Simulation summary

GGA-PBEsol run on AlPt3 (Pm-3m), +0.8% biaxial strain in the (110) plane finished: volume = 15 Å³/atom
vdW-DF run on IrPtTaZn (I-4m2) finished: volume = 16 Å³/atom
r²SCAN run on CuMgNaSe2 (P2/c) finished: volume = 24 Å³/atom
r2SCAN+rVV10 run on Ag3Cu (P63/mmc) finished: volume = 16 Å³/atom
r²SCAN run on Hf4InRh (P4/mmm), +2.4% biaxial strain in the (001) plane finished: volume = 21 Å³/atom
r²SCAN run on Al2Mo (Cmmm) finished: volume = 15 Å³/atom
vdW-DF-C09 run on CdF6MgRb2 (Fm-3m), +1.5% biaxial strain in the (001) plane finished: volume = 16 Å³/atom
SOGGA11 run on AuHfNbTi (P4mm) finished: volume = 19 Å³/atom
r²SCAN run on LaSi2 (P63mc) finished: volume = 23 Å³/atom
GGA-PBEsol run on Cl6IrK2Li (I4/m) finished: volume = 23 Å³/atom
PET-OMat-S (machine-learned potential) run on CaGeZn3 (P4mm) finished: volume = 19 Å³/atom
mBEEF run on WRu3Si4 (R3) finished: volume = 13 Å³/atom
rev-vdW-DF2 run on BiSSb3Te5 (Pm), -1.2% uniaxial strain along [001] finished: volume = 33 Å³/atom
HISS run on AlBe2CuTe4 (I-42m), at 1.5 GPa finished: volume = 24 Å³/atom
GGA-PBEsol run on BeAg2SnTe4 (I-42m) finished: volume = 29 Å³/atom
SCAN+rVV10 run on CLaSnTi2 (P4/mmm) finished: volume = 20 Å³/atom